DFT-r2SCAN run on K₂MgZrSe₃S (space group #6) finished: electron effective mass = 0.61 m0